Computed values

1. Au5PdCa6 (Cmmm, orthorhombic): SevenNet-0 (machine-learned potential) (remark: without LO-TO splitting) highest-frequency Γ mode without LO–TO splitting 178 cm⁻¹
2. IrZn2Ge (P63/mmc), (0001) surface, 12.3 Å film: r2SCAN mean nearest-neighbour distance 2.502 Å, film thickness (nucleus to nucleus) 10.59 Å, shortest interatomic distance 2.399 Å
3. 6R-TaSe2, Cl replacing Se (site 2 of 4), sublattice concentration 1/16: r2SCAN-L average DOS within approximately ±0.4 eV of the Fermi level 0.459 states/eV per atom
4. Sn2GeS2Se4, Bi replacing Sn in a sheet, x_Bi = 7.14%: r2SCAN M_tot per cell 1 μ_B, maximum spin magnetic moment on a single atom 0.137 μ_B